Calculated properties

According to rev-vdW-DF2, W(NtBu)2(NMe2)2 adsorbed on bare Ir(111) (coverage 0.63 per nm², intact) has a d$_{min}$(W_ads-Ir_surf) of 2.63 Å.